Relaxed structures from a DFT study of these cases:
- C on O's site with added H near the interface of amorphous SiO2 on amorphous InGaZnO4
- C on O's site near the interface of amorphous SiO2 on amorphous InGaZnO4

They can include metastable forms and reference structures, such as a clean host or a free molecule. Learned potentials proposed many of the starting structures, and made any amorphous part.

A periodic cell (CGa20HIn20O149Si35Zn20, charge +4, net moment 1 μB), relaxed in HSE06:
246
Lattice="11 0 0 0 11 0 0 0 26.3236" pbc="T T T"
Si 9.3 10.071 0.066
O 6.64 1.845 0.327
O 7.641 10.015 0.255
Zn 8.678 2.128 0.408
Zn 0.526 5.697 0.352
O 4.506 10.31 0.416
O 9.823 0.552 0.502
O 1.617 7.391 0.526
O 1.855 2.379 0.581
O 4.553 3.67 0.564
Ga 6.188 0.118 0.673
O 1.81 10.325 0.718
In 5.395 5.736 0.911
O 9.636 5.938 0.877
O 6.745 7.373 1.058
O 10.058 9.036 1.069
In 0.686 0.884 1.517
In 8.765 7.5 1.734
Zn 2.845 3.627 1.829
Ga 0.932 8.695 1.805
O 9.025 3.28 1.918
O 1.056 4.713 2.087
Zn 4.492 9.492 2.483
O 6.063 10.972 2.509
Ga 10.596 3.711 2.724
O 4.333 5.493 2.661
O 2.621 8.634 2.758
O 10.907 7.52 3.049
O 6.045 3.017 3.144
O 0.567 10.323 3.086
O 0.258 2.051 3.159
Zn 7.873 2.603 3.243
O 3.147 2.578 3.43
O 8.234 8.628 3.398
Zn 7.626 10.448 3.535
Zn 3.507 7.045 3.563
In 4.889 1.447 3.683
Zn 0.788 5.916 3.72
Ga 5.532 4.643 3.808
O 7.095 5.645 3.779
O 3.866 10.692 3.939
O 8.52 1.029 4.13
O 5.034 8.212 4.054
Ga 2.132 10.075 4.051
Zn 6.772 7.522 4.208
O 10.253 4.63 4.365
In 10.596 0.708 4.662
In 9.893 8.27 4.716
O 2.329 6.206 4.861
Ga 2.609 2.21 5.155
O 1.67 0.619 5.34
In 8.367 5.133 5.38
O 6.716 10.084 5.421
O 4.797 4.729 5.49
Zn 4.538 9.439 5.482
O 2.346 9.056 5.581
O 7.242 3.393 5.683
O 8.134 7.263 5.742
O 4.389 1.903 5.775
O 10.137 9.963 5.774
O 1.881 3.607 6.148
O 0.023 7.084 6.09
Zn 10.914 3.795 6.162
Ga 3.129 5.031 6.233
O 10.175 2.01 6.266
In 8.091 1.648 6.401
Ga 1.801 7.512 6.369
C 7.341 10.578 6.396
Ga 5.623 3.637 6.803
O 9.501 4.894 7.166
O 4.235 10.201 7.189
In 2.052 10.505 7.234
O 2.867 6.425 7.366
Ga 7.676 7.923 7.428
O 7.561 9.866 7.43
Ga 4.551 0.959 7.529
O 6.09 1.94 7.71
Ga 10.316 6.487 7.709
Zn 10.391 9.479 7.676
O 3.972 3.972 7.89
O 6.607 4.982 7.855
O 2.815 1.303 8.077
O 1.424 8.625 8.13
O 9.327 7.95 8.245
Zn 10.452 1.68 8.325
O 8.551 2.269 8.438
O 0.322 10.987 8.373
Ga 2.453 3.027 8.505
Ga 7.954 4.019 8.746
O 0.63 3.207 8.8
Zn 5.873 6.611 8.79
O 0.566 6.004 8.919
H 7.181 9.7 9.147
O 4.422 7.776 9.213
In 2.439 7.017 9.376
Ga 6.691 1.492 9.522
O 5.029 0.559 9.663
Ga 10.87 4.546 9.824
Zn 4.86 4.092 9.853
O 9.036 4.936 9.937
O 6.984 9.108 9.884
O 6.647 3.307 10.016
In 4.846 9.522 10.118
Zn 1.024 9.636 10.1
O 3.205 3.02 10.278
O 3.662 5.619 10.625
O 6.392 6.209 10.681
O 7.727 0.685 10.796
O 2.903 10.114 10.861
O 10.418 10.399 10.852
In 3.203 1.127 11.081
O 1.504 7.954 11.106
In 8.527 9.689 11.22
O 0.643 4.923 11.431
Ga 8.067 5.805 11.364
O 9.844 2.53 11.46
Zn 2.496 4.301 11.594
Ga 4.893 6.562 11.694
O 9.082 7.279 11.756
Ga 10.68 0.927 11.912
In 7.832 2.529 11.942
O 1.365 1.63 12.027
O 4.825 8.419 12.104
O 5.797 2.379 12.375
In 0.249 6.875 12.398
O 7.687 4.538 12.638
Zn 10.658 3.814 12.727
In 2.739 8.894 12.878
O 3.669 1.07 13.12
O 7.693 9.429 13.07
O 4.664 5.569 13.254
O 9.952 0.005 13.397
O 2.32 6.801 13.407
O 2.512 4.121 13.525
Si 5.186 1.452 13.582
O 5.981 0.041 13.705
O 10.279 5.497 13.676
Zn 8.637 7.809 13.694
O 10.54 8.373 13.713
Ga 5.835 9.118 13.665
O 1.421 10.192 13.792
Si 3.17 5.545 14.024
In 1.979 1.995 14.077
O 8.277 2.051 14.105
In 6.137 4.093 14.06
Zn 7.929 0.126 14.151
O 10.913 2.603 14.186
Si 10.889 9.883 14.172
O 6.649 7.595 14.416
O 4.135 9.137 14.573
O 5.217 2.437 14.829
Si 9.541 2.517 15.053
Si 9.839 5.44 15.235
O 8.714 6.626 15.445
O 9.181 4.009 15.569
O 3.447 5.623 15.591
O 6.476 5.201 15.663
Si 7.054 6.66 15.697
O 10.368 10.005 15.711
O 2.157 1.957 16.032
O 0.141 5.697 16.12
Si 4.1 9.615 16.157
O 9.787 1.514 16.28
O 5.442 10.5 16.331
O 7.925 10.782 16.444
O 2.794 10.456 16.529
Si 9.547 10.975 16.707
O 4.38 3.669 17.091
Si 3.62 5.071 17.115
O 6.697 7.38 17.083
Si 2.509 0.928 17.192
O 4.256 8.375 17.154
Si 6.539 0.14 17.31
O 6.322 1.73 17.462
O 2.119 4.964 17.716
Si 0.608 5.524 17.651
Si 5.314 7.436 17.937
Si 4.965 2.478 17.99
O 4.539 6.034 18.037
O 3.817 1.343 18.064
O 1.291 0.82 18.234
O 9.936 10.695 18.226
O 0.535 7.004 18.296
O 10.58 4.537 18.414
O 6.541 10.465 18.777
Si 10.938 0.676 19.065
O 10.102 2.045 19.201
O 5.331 3.093 19.445
O 5.786 8.02 19.375
O 2.572 8.069 19.624
Si 10.329 3.557 19.67
Si 1.101 7.401 19.74
Si 5.875 9.55 19.934
O 4.336 9.914 20.29
O 3.108 4.152 20.41
O 0.275 0.084 20.515
O 9.041 4.051 20.543
O 0.138 8.459 20.486
O 0.633 3.532 20.614
O 1.227 6.066 20.631
Si 4.668 3.881 20.666
O 5.332 5.345 20.928
Si 3.316 8.803 20.86
Si 1.719 4.606 21.065
O 6.649 9.691 21.34
Si 0.619 9.753 21.337
O 2.185 9.582 21.715
O 4.032 7.643 21.763
O 4.826 2.994 22.011
Si 8.736 3.935 22.113
Si 4.99 6.393 22.103
O 7.42 3.075 22.451
O 6.404 6.996 22.591
O 1.856 4.663 22.677
O 10.832 9.829 22.733
O 6.018 0.836 22.825
O 10.057 3.341 22.836
O 8.543 5.405 22.821
O 8.863 8.071 22.806
Si 6.715 10.387 22.806
Si 6.016 2.432 22.927
Si 7.893 6.842 23.145
O 8.305 10.641 23.052
O 4.313 5.525 23.332
Si 9.405 9.51 23.338
Si 2.877 4.974 23.858
O 6.086 9.532 24.034
Si 10.501 3.326 24.377
O 5.685 2.858 24.468
O 0.653 2.208 24.609
O 2.897 3.591 24.744
O 2.343 6.22 24.785
O 7.731 6.826 24.786
O 9.626 9.499 24.944
O 10.85 4.779 25.044
O 2.91 0.816 25.124
O 9.066 3.056 25.148
O 2.865 9.007 25.105
Si 2.128 2.267 25.29
In 6.312 8.249 25.531
In 8.694 5.123 25.59
Si 2.799 7.482 25.694
Si 3.018 10.403 25.934
Si 5.838 3.171 26.026
O 4.37 7.213 26.136
O 6.806 4.482 26.267

A periodic cell (CGa20HIn20O149Si35Zn20, charge +3), relaxed in HSE06:
246
Lattice="11 0 0 0 11 0 0 0 26.3236" pbc="T T T"
Si 9.367 10.063 0.094
O 4.667 10.239 0.181
O 6.692 1.824 0.314
O 7.707 10.005 0.25
Zn 0.496 5.666 0.448
O 9.906 0.54 0.519
Zn 8.735 2.127 0.502
O 4.585 3.643 0.527
O 1.603 7.377 0.515
O 1.939 2.377 0.589
Ga 6.246 0.103 0.666
O 1.983 10.341 0.732
O 9.587 5.948 0.846
In 5.374 5.711 0.857
O 6.639 7.417 1.098
O 10.082 9.011 1.111
In 0.795 0.844 1.51
In 8.691 7.508 1.666
Zn 2.869 3.618 1.895
Ga 0.992 8.619 1.87
O 9.013 3.219 2.037
O 1.044 4.654 2.128
O 6.067 10.82 2.48
O 4.306 5.393 2.606
Zn 4.663 9.328 2.634
O 2.758 8.556 2.744
Ga 10.606 3.619 2.799
O 6.022 2.885 3.002
O 0.022 7.449 3.079
O 0.708 10.242 3.056
O 0.325 1.966 3.167
Zn 7.885 2.546 3.425
O 8.248 8.5 3.413
O 3.16 2.493 3.472
Zn 7.647 10.323 3.544
Zn 3.546 6.938 3.596
In 4.915 1.357 3.689
Ga 5.526 4.505 3.712
O 7.085 5.483 3.822
Zn 0.788 5.815 3.834
O 3.994 10.583 4.044
O 8.633 0.837 4.06
Ga 2.251 9.984 4.055
O 5.09 8.051 4.172
Zn 6.832 7.355 4.271
O 10.28 4.517 4.428
In 10.667 0.567 4.626
In 9.917 8.108 4.726
O 2.408 6.072 4.895
Ga 2.656 2.139 5.213
O 1.745 0.522 5.341
O 7.344 3.018 5.372
O 4.812 4.52 5.403
In 8.224 4.943 5.547
O 6.752 9.96 5.461
O 2.457 8.949 5.567
Zn 4.626 9.309 5.608
O 8.233 7.104 5.73
O 10.299 9.81 5.749
O 4.447 1.815 5.815
O 0.117 6.903 6.029
Zn 10.945 3.662 6.138
O 10.282 1.839 6.292
O 1.943 3.518 6.27
Ga 3.251 4.961 6.295
In 8.205 1.456 6.407
Ga 1.876 7.408 6.359
C 7.453 10.423 6.412
Ga 5.649 3.36 6.653
O 9.589 4.718 7.189
In 2.057 10.393 7.216
O 4.248 10.08 7.322
O 6.878 4.624 7.368
O 3.037 6.408 7.386
Ga 7.651 7.68 7.431
O 7.721 9.703 7.418
Ga 4.549 0.854 7.627
Ga 10.369 6.353 7.642
O 6.163 1.74 7.656
Zn 10.417 9.311 7.654
O 4.058 3.867 7.857
O 2.782 1.236 8.031
O 1.425 8.482 8.004
O 9.372 7.784 8.191
Zn 10.5 1.544 8.362
O 8.592 2.142 8.45
Ga 2.437 2.985 8.425
O 0.351 10.816 8.442
Ga 8.029 3.939 8.626
O 0.626 5.847 8.848
Zn 5.915 7.098 8.832
O 0.618 3.079 8.879
H 7.113 9.574 9.063
In 2.345 7.005 9.363
Ga 6.706 1.524 9.482
O 4.302 7.811 9.613
O 4.97 0.664 9.684
Zn 4.834 4.168 9.771
Ga 10.836 4.47 9.822
O 6.636 3.356 9.898
O 9.002 4.926 9.879
O 6.874 9.21 9.928
O 3.156 3.055 10.224
In 4.754 9.679 10.208
Zn 0.933 9.758 10.167
O 3.547 5.602 10.582
O 6.29 6.204 10.577
O 7.638 0.777 10.859
O 2.803 10.229 10.944
O 10.329 10.548 10.903
O 1.381 8.034 11.046
In 3.12 1.239 11.129
Ga 7.988 5.856 11.24
In 8.44 9.818 11.207
O 0.56 4.986 11.426
O 9.776 2.636 11.479
Zn 2.411 4.324 11.546
Ga 4.757 6.721 11.499
O 8.985 7.326 11.711
In 7.749 2.645 11.915
Ga 10.607 1.052 11.979
O 1.294 1.758 12.079
O 4.772 8.555 12.149
O 5.709 2.493 12.338
In 0.148 6.96 12.351
O 7.618 4.647 12.583
Zn 10.568 3.928 12.745
In 2.683 8.98 12.901
O 7.624 9.536 13.057
O 3.604 1.188 13.161
O 4.584 5.75 13.155
O 2.221 6.914 13.394
O 9.896 0.115 13.459
O 2.475 4.229 13.492
Si 5.132 1.583 13.579
Zn 8.539 7.873 13.637
O 5.92 0.167 13.72
O 10.213 5.604 13.691
O 10.433 8.464 13.675
Ga 5.772 9.229 13.679
O 1.35 10.247 13.804
In 6.023 4.273 13.961
Si 3.121 5.669 13.963
Zn 7.875 0.234 14.128
In 1.931 2.158 14.106
O 8.225 2.156 14.089
O 10.856 2.721 14.208
Si 10.819 9.95 14.182
O 6.609 7.722 14.433
O 4.072 9.236 14.599
O 5.179 2.6 14.798
Si 9.472 2.612 15.056
Si 9.774 5.534 15.247
O 3.421 5.697 15.538
O 8.659 6.721 15.463
O 9.117 4.101 15.587
O 6.41 5.308 15.609
Si 7.002 6.758 15.691
O 10.336 10.06 15.736
O 2.115 2.069 16.059
O 0.077 5.776 16.138
Si 4.041 9.711 16.175
O 9.727 1.592 16.272
O 5.394 10.58 16.336
O 7.888 10.84 16.438
O 2.743 10.561 16.559
Si 9.507 0.05 16.702
O 4.373 3.75 17.073
Si 3.589 5.138 17.062
O 6.636 7.458 17.085
Si 2.465 1.037 17.214
O 4.195 8.473 17.176
Si 6.509 0.204 17.301
O 6.297 1.795 17.435
Si 0.585 5.577 17.649
O 2.088 4.992 17.659
Si 5.253 7.514 17.932
Si 4.953 2.558 17.97
O 4.472 6.114 18.006
O 3.787 1.443 18.073
O 9.896 10.79 18.227
O 1.247 0.944 18.26
O 0.575 7.056 18.3
O 10.562 4.606 18.445
O 6.518 10.526 18.766
Si 10.893 0.757 19.084
O 10.042 2.119 19.258
O 5.362 3.158 19.418
O 5.744 8.078 19.371
O 2.614 8.123 19.645
Si 10.312 3.634 19.708
Si 1.15 7.438 19.744
Si 5.885 9.602 19.933
O 4.364 9.983 20.347
O 3.112 4.114 20.387
O 0.245 0.115 20.511
O 0.171 8.482 20.488
O 0.634 3.568 20.619
O 9.072 4.174 20.627
O 1.291 6.09 20.612
Si 4.681 3.907 20.653
O 5.284 5.396 20.901
Si 3.34 8.862 20.892
Si 1.747 4.619 21.053
O 6.725 9.721 21.3
Si 0.622 9.791 21.333
O 2.191 9.648 21.713
O 4.051 7.7 21.797
O 4.879 3.02 21.992
Si 4.996 6.428 22.103
Si 8.771 3.971 22.193
O 7.461 3.085 22.46
O 6.446 6.981 22.537
O 1.891 4.672 22.657
O 10.842 9.841 22.727
O 6.059 0.84 22.786
Si 6.752 10.386 22.785
Si 6.052 2.434 22.918
O 10.091 3.356 22.889
O 8.895 8.058 22.863
O 8.545 5.399 23.007
O 8.332 10.633 23.089
Si 7.876 6.876 23.224
O 4.333 5.552 23.331
Si 9.438 9.507 23.377
Si 2.893 4.994 23.852
O 6.101 9.482 23.949
Si 10.54 3.311 24.437
O 5.721 2.838 24.458
O 0.705 2.203 24.634
O 2.929 3.61 24.728
O 2.322 6.242 24.737
O 7.648 6.891 24.847
O 9.717 9.506 24.968
O 2.973 0.829 25.088
O 10.885 4.768 25.09
O 2.853 9.001 25.063
O 9.112 3.027 25.207
Si 2.192 2.274 25.297
In 8.697 5.128 25.531
In 6.188 8.332 25.572
Si 2.766 7.485 25.671
Si 3.111 10.399 25.878
Si 5.885 3.145 26.021
O 4.333 7.191 26.106
O 6.832 4.477 26.244

A periodic cell (CGa20HIn20O149Si35Zn20, charge +6, net moment 1 μB), relaxed in HSE06:
246
Lattice="11 0 0 0 11 0 0 0 26.3236" pbc="T T T"
Si 9.346 10.087 0.118
Zn 0.57 5.63 0.311
O 7.677 9.979 0.34
O 6.678 1.803 0.38
O 4.591 10.245 0.43
O 4.605 3.65 0.548
O 1.691 7.336 0.521
Zn 8.725 2.133 0.558
O 1.88 2.304 0.607
O 9.883 0.528 0.655
O 1.838 10.244 0.712
Ga 6.261 0.102 0.843
In 5.466 5.68 0.789
O 9.657 5.84 0.827
O 10.119 8.979 1.035
O 6.8 7.332 1.277
In 0.799 0.809 1.621
Zn 2.867 3.652 1.71
Ga 0.949 8.63 1.739
In 8.933 7.429 1.776
O 1.116 4.683 2.024
O 9.137 3.046 2.18
Zn 4.341 9.656 2.456
O 4.441 5.648 2.577
O 6.064 10.957 2.678
Ga 10.705 3.689 2.772
O 2.523 8.621 2.804
O 10.893 7.456 2.989
O 6.078 3.055 3.081
O 3.33 0.175 3.173
O 0.461 10.302 3.168
O 0.565 2.076 3.406
Zn 6.505 7.47 3.352
O 3.284 3.009 3.502
Zn 3.524 7.104 3.478
O 8.215 8.515 3.523
In 4.813 1.53 3.577
Zn 7.884 2.705 3.589
Ga 5.413 4.613 3.744
Zn 0.829 5.884 3.755
O 4.987 8.45 3.95
O 6.949 5.704 4.018
Ga 2.136 10.086 4.037
Zn 7.439 10.314 3.957
O 8.487 0.943 4.291
O 10.456 4.588 4.353
In 10.529 0.568 4.713
Ga 2.081 2.297 4.664
In 9.921 8.197 4.696
O 2.447 6.205 4.825
O 1.681 0.575 5.348
O 4.774 4.649 5.462
O 2.594 9.059 5.569
O 4.602 1.757 5.665
O 7.208 3.179 5.671
In 7.575 5.366 5.921
O 0.151 6.965 5.892
Zn 4.632 8.771 5.887
O 10.232 9.819 5.88
Zn 10.652 3.643 6.028
O 7.141 10.275 5.965
O 1.782 3.5 6.094
Ga 3.075 4.913 6.161
Ga 1.876 7.475 6.289
In 7.955 1.326 6.408
O 10.073 1.807 6.379
O 8.63 7.3 6.404
Ga 5.481 3.301 6.58
O 5.903 7.561 6.748
Ga 7.353 8.681 6.849
O 9.276 4.703 7.101
Ga 4.555 0.779 7.221
In 2.032 10.489 7.198
Ga 10.106 6.349 7.263
O 2.83 6.308 7.373
O 4.29 9.999 7.496
O 6.106 1.606 7.719
O 6.529 4.803 7.703
Zn 10.521 9.418 7.732
O 3.949 3.799 7.765
O 1.374 8.559 7.901
O 2.925 1.186 8.028
Ga 2.374 2.902 8.333
Zn 10.407 1.615 8.385
Zn 5.576 6.617 8.407
O 8.425 2.054 8.542
O 0.422 10.963 8.506
O 0.56 3.227 8.733
Ga 7.871 3.882 8.666
O 0.166 6.176 8.728
C 7.859 9.024 8.752
O 9.101 8.911 9.038
In 2.168 6.991 9.29
Ga 6.622 1.477 9.533
O 4.24 7.715 9.456
Zn 4.719 4.072 9.677
Ga 10.741 4.631 9.654
O 7.084 9.297 9.709
In 4.601 9.649 9.786
O 8.889 4.867 9.86
O 6.526 3.281 10.005
O 5.064 0.593 10.13
O 3.085 2.976 10.157
Zn 0.951 9.852 10.211
O 6.282 6.288 10.333
O 3.478 5.563 10.443
O 1.303 8.015 10.942
O 2.79 10.177 10.875
O 10.365 10.626 10.944
O 7.553 0.756 11.074
In 3.142 1.177 11.119
Ga 7.906 5.907 11.115
O 0.532 5.026 11.268
Ga 4.717 6.758 11.255
In 8.766 9.45 11.302
Zn 2.357 4.271 11.437
O 9.755 2.619 11.467
H 6.812 0.381 11.579
O 8.973 7.31 11.656
In 7.793 2.765 12.006
O 4.777 8.52 12.016
Ga 10.613 1.081 12.057
O 1.321 1.757 12.073
In 0.212 6.932 12.352
O 7.569 4.777 12.523
O 5.728 2.667 12.604
Zn 10.622 3.946 12.656
In 2.758 8.986 12.85
O 4.529 5.773 12.989
O 7.639 9.463 13.016
O 3.617 1.188 13.182
O 2.425 4.24 13.386
O 2.202 6.934 13.356
O 9.904 0.094 13.498
O 5.986 0.151 13.575
Si 5.127 1.496 13.606
O 10.39 8.477 13.553
Ga 5.803 9.102 13.555
O 10.236 5.587 13.659
Zn 8.548 7.775 13.688
O 1.363 10.186 13.749
In 5.979 4.507 13.877
Si 3.102 5.664 13.867
O 8.223 2.121 14.066
In 1.9 2.185 14.09
O 10.836 2.701 14.117
Zn 7.924 0.159 14.173
Si 10.843 9.912 14.174
O 6.617 7.598 14.379
O 4.149 9.227 14.518
O 5.265 2.628 14.786
Si 9.482 2.576 15.025
Si 9.818 5.49 15.236
O 3.507 5.597 15.416
O 9.141 4.065 15.55
O 8.692 6.678 15.451
O 6.457 5.245 15.63
Si 7.035 6.713 15.703
O 10.365 9.977 15.727
O 2.23 2.073 16.009
O 0.114 5.727 16.12
Si 4.097 9.703 16.113
O 9.784 1.53 16.201
O 5.439 10.601 16.243
O 7.921 10.815 16.398
O 2.792 10.556 16.467
Si 9.549 0.001 16.688
O 4.439 3.686 16.994
Si 3.635 5.078 16.981
O 6.668 7.449 17.062
O 4.247 8.467 17.109
Si 2.499 1.011 17.173
Si 6.534 0.167 17.284
O 6.314 1.76 17.419
O 2.136 4.93 17.56
Si 0.633 5.521 17.64
O 4.503 6.08 17.901
Si 5.268 7.49 17.901
Si 4.975 2.523 17.979
O 3.804 1.41 18.055
O 1.24 0.914 18.157
O 9.911 10.764 18.214
O 0.634 6.994 18.289
O 10.624 4.549 18.444
O 6.505 10.462 18.727
Si 10.928 0.729 19.063
O 10.077 2.087 19.25
O 5.738 8.031 19.347
O 5.352 3.152 19.411
Si 10.338 3.597 19.725
O 2.639 8.041 19.662
Si 1.159 7.39 19.754
Si 5.872 9.554 19.923
O 4.35 9.931 20.322
O 3.112 4.128 20.377
O 0.327 0.083 20.471
O 0.18 8.459 20.46
O 9.085 4.143 20.63
O 1.252 6.053 20.646
O 0.644 3.526 20.659
Si 4.674 3.895 20.66
O 5.306 5.368 20.914
Si 3.35 8.803 20.905
Si 1.748 4.593 21.08
O 6.689 9.665 21.304
Si 0.643 9.757 21.319
O 2.2 9.581 21.729
O 4.074 7.66 21.828
O 4.848 2.994 21.994
Si 5.021 6.388 22.127
Si 8.758 3.941 22.193
O 7.422 3.098 22.47
O 6.464 6.953 22.573
O 1.927 4.636 22.685
O 10.845 9.831 22.707
O 6.036 0.814 22.753
Si 6.746 10.369 22.775
Si 6.027 2.403 22.91
O 10.05 3.272 22.892
O 8.905 8.053 22.921
O 8.568 5.373 23.048
O 8.332 10.644 22.999
Si 7.895 6.859 23.249
O 4.378 5.487 23.357
Si 9.432 9.538 23.352
Si 2.943 4.917 23.874
O 6.155 9.502 24.012
Si 10.543 3.235 24.419
O 5.7 2.763 24.473
O 0.701 2.119 24.616
O 2.928 3.533 24.767
O 2.429 6.156 24.821
O 7.667 6.866 24.891
O 10.918 4.711 25.017
O 9.652 9.629 24.958
O 2.935 8.967 25.106
O 2.978 0.767 25.16
Si 2.165 2.198 25.303
O 9.145 2.979 25.256
In 8.744 5.09 25.483
In 6.338 8.348 25.633
Si 2.873 7.443 25.691
Si 5.891 3.099 26.019
Si 3.076 10.351 25.952
O 4.465 7.223 26.129
O 6.872 4.414 26.221

A periodic cell (CGa20In20O149Si35Zn20, charge +6), relaxed in r2SCAN:
245
Lattice="11 0 0 0 11 0 0 0 26.3236" pbc="T T T"
Si 9.322 10.035 0.082
Zn 0.704 5.601 0.22
O 6.673 1.819 0.271
O 7.665 9.925 0.35
O 9.785 0.534 0.52
Zn 8.667 2.176 0.528
O 1.933 2.284 0.528
O 4.607 3.668 0.495
O 1.82 7.311 0.484
O 4.563 10.308 0.466
Ga 6.277 0.122 0.738
O 1.844 10.275 0.687
O 9.806 5.845 0.798
In 5.524 5.654 0.863
O 10.199 9.028 1.031
O 6.941 7.279 1.285
In 0.668 0.853 1.435
Ga 1.085 8.614 1.621
Zn 2.884 3.62 1.685
In 9.111 7.398 1.837
O 9.016 3.291 2.032
O 1.204 4.713 1.954
Zn 4.426 9.62 2.372
O 6.188 0.056 2.578
Ga 10.684 3.775 2.605
O 4.407 5.644 2.604
O 2.597 8.755 2.771
O 0.112 7.466 2.886
O 0.34 2.084 3.035
O 6.074 3.205 3.006
Zn 6.745 7.569 3.325
O 0.41 10.36 3.264
O 3.224 2.743 3.373
Zn 7.904 2.899 3.519
Zn 3.555 7.162 3.484
O 8.483 8.605 3.541
In 4.962 1.583 3.565
Zn 0.954 5.864 3.723
Zn 7.639 10.407 3.743
Ga 5.493 4.749 3.803
O 5.108 8.373 3.789
O 3.864 10.828 3.843
O 7.022 5.815 4.044
Ga 2.149 10.227 4.034
O 10.508 4.642 4.231
O 8.476 1.093 4.292
In 10.504 8.602 4.524
In 10.593 0.902 4.598
O 2.475 6.351 4.873
Ga 2.649 2.357 5.068
O 1.665 0.798 5.291
Zn 4.976 9.623 5.254
O 7.211 3.38 5.489
O 4.774 4.784 5.495
O 1.624 9.2 5.471
O 6.865 10.143 5.604
O 4.422 1.972 5.696
In 7.802 5.366 5.902
O 0.119 7.058 5.894
Zn 10.855 3.829 5.958
O 9.718 9.868 6.008
O 1.888 3.683 6.141
O 10.141 2.015 6.303
Ga 3.125 5.123 6.28
In 8.036 1.659 6.354
Ga 1.824 7.607 6.351
Ga 8.024 9.025 6.433
O 8.555 7.263 6.532
Ga 5.449 3.447 6.644
O 4.036 10.135 6.787
O 9.476 4.747 7.064
In 2.026 10.658 7.158
Ga 10.124 6.464 7.294
Ga 4.738 0.711 7.439
O 2.885 6.561 7.418
O 6.192 1.905 7.479
O 6.588 4.943 7.728
Zn 10.467 9.679 7.837
O 3.962 3.993 7.873
O 6.65 8.292 8.012
O 3.061 1.259 8.141
O 1.293 8.745 8.105
Zn 10.438 1.842 8.332
O 8.41 9.549 8.336
O 0.422 0.222 8.388
O 8.473 2.146 8.496
Ga 2.468 2.976 8.468
Zn 5.719 6.647 8.695
O 0.642 3.348 8.766
Ga 7.748 3.898 8.824
O 0.176 6.311 8.784
C 7.39 8.905 8.857
O 5.694 10.956 8.915
In 2.238 7.091 9.38
Ga 6.856 1.278 9.497
Ga 10.727 4.73 9.642
O 4.324 7.798 9.621
Zn 4.748 4.088 9.847
O 8.859 4.948 9.849
O 6.475 3.099 10.02
O 7.159 8.899 10.099
Zn 0.969 9.711 10.136
O 3.113 2.996 10.28
In 4.799 9.729 10.341
O 3.392 5.584 10.506
O 6.195 6.034 10.535
O 10.351 10.512 10.739
O 2.74 10.16 10.833
O 7.677 0.663 11.034
O 1.351 7.992 11.1
In 2.869 1.165 11.2
O 0.453 5.008 11.309
Ga 7.922 5.864 11.251
O 4.96 0.628 11.426
O 9.658 2.607 11.426
Ga 4.647 6.729 11.366
Zn 2.275 4.284 11.513
In 8.591 9.761 11.519
O 8.924 7.32 11.746
Ga 10.518 1.026 11.854
O 1.144 1.827 12.088
In 7.69 2.531 12.077
O 4.726 8.489 12.174
In 0.106 6.893 12.384
O 7.601 4.611 12.553
Zn 10.507 3.864 12.658
In 2.627 8.909 12.923
Si 5.016 1.115 13.004
O 5.733 2.585 13.003
O 4.45 5.707 13.034
O 3.453 1.277 13.334
O 7.56 9.422 13.28
O 9.787 10.985 13.264
O 2.11 6.875 13.442
O 2.339 4.199 13.469
O 10.148 5.515 13.674
Zn 8.51 7.747 13.742
O 10.388 8.418 13.663
O 1.29 10.258 13.711
Ga 5.708 9.033 13.769
O 5.781 0.02 13.885
In 5.97 4.469 13.853
Si 3.025 5.621 13.933
Si 10.765 9.931 14.108
O 8.166 2.013 14.181
In 1.781 2.16 14.197
O 10.74 2.674 14.186
Zn 7.711 0.135 14.345
O 6.493 7.409 14.367
O 3.999 9.062 14.643
Si 9.406 2.547 15.112
Si 9.755 5.442 15.252
O 3.479 5.602 15.47
O 8.615 6.625 15.486
O 9.048 4.041 15.611
O 6.408 5.092 15.669
Si 6.951 6.59 15.717
O 10.305 10.093 15.656
O 1.998 2 16.146
O 0.083 5.676 16.101
Si 3.973 9.55 16.229
O 9.694 1.554 16.34
O 5.391 10.315 16.409
O 7.869 10.741 16.444
O 2.713 10.477 16.553
Si 9.493 10.996 16.722
O 4.371 3.57 16.848
Si 3.606 4.99 16.99
O 6.548 7.363 17.048
O 4.059 8.286 17.213
Si 6.475 0.053 17.331
Si 2.41 0.932 17.255
O 6.226 1.651 17.326
O 2.106 4.854 17.574
Si 0.606 5.461 17.619
Si 4.919 2.458 17.898
Si 5.183 7.374 17.947
O 4.506 5.911 17.977
O 3.75 1.36 18.077
O 9.877 10.675 18.232
O 1.233 0.782 18.333
O 0.601 6.938 18.273
O 10.595 4.473 18.404
O 6.53 10.447 18.823
Si 10.855 0.641 19.13
O 10.018 2.016 19.265
O 5.337 3.167 19.285
O 5.715 7.968 19.36
Si 10.337 3.53 19.693
Si 1.118 7.332 19.742
O 2.611 7.961 19.668
Si 5.853 9.49 19.952
O 3.13 4.152 20.336
O 4.321 9.88 20.304
O 0.154 8.409 20.461
O 0.171 0.025 20.575
O 0.673 3.443 20.597
Si 4.697 3.888 20.57
O 9.104 4.118 20.599
O 1.178 5.99 20.631
O 5.362 5.347 20.858
Si 3.325 8.749 20.892
Si 1.741 4.545 21.038
O 6.635 9.571 21.358
Si 0.61 9.691 21.351
O 2.183 9.542 21.714
O 4.069 7.613 21.817
O 4.881 2.946 21.879
Si 5.041 6.348 22.083
Si 8.78 3.891 22.156
O 7.452 3.031 22.422
O 1.921 4.596 22.648
O 6.462 6.92 22.587
O 6.036 0.78 22.753
Si 6.033 2.378 22.843
O 10.085 3.23 22.845
O 8.9 7.997 22.821
O 10.877 9.723 22.782
Si 6.743 10.332 22.795
O 8.584 5.316 23.007
O 8.344 10.594 22.975
Si 7.919 6.796 23.205
O 4.407 5.414 23.287
Si 9.417 9.456 23.329
Si 2.968 4.882 23.812
O 6.166 9.518 24.082
O 5.677 2.8 24.388
Si 10.578 3.207 24.372
O 0.724 2.073 24.567
O 2.965 3.5 24.697
O 2.5 6.14 24.773
O 7.763 6.829 24.856
O 9.565 9.466 24.949
O 10.986 4.681 24.969
O 3.008 0.739 25.075
O 3 8.958 25.092
Si 2.201 2.176 25.233
O 9.179 2.971 25.218
In 8.806 5.075 25.502
Si 2.988 7.417 25.642
In 6.461 8.278 25.637
Si 5.879 3.132 25.933
Si 3.097 10.357 25.912
O 4.567 7.201 26.109
O 6.889 4.423 26.16
